Calculations on gaseous OsOCl4⁻ (doublet, anion of: tetrachlorooxoosmium) with ωB97X-D3(BJ) yield a Hirshfeld charge q(Os) of 0.39 e, a Hirshfeld charge q(O) of -0.24 e, a lowest Cl Hirshfeld atomic charge of -0.36 e, a most positive Cl net atomic charge by Hirshfeld partitioning of -0.21 e, a Hirshfeld spin density on Os of 0.60 and a Hirshfeld spin density on O of 0.33.

With optB88-vdW//rev-vdW-DF2, we obtain for CHCOH/Rh(211) (remark: the same calculation in rev-vdW-DF2 missed its lab check) a binding energy to the surface (negative if bound) of -3.66 eV and an energy of formation from CH₄(g), H₂O(g) and H₂(g) of 1.77 eV.